Crystal  Symmetry  Theory  Bulk modulus [GPa]
hexagonal Er1 Hg2  P6/mmm  r2SCAN meta-GGA  77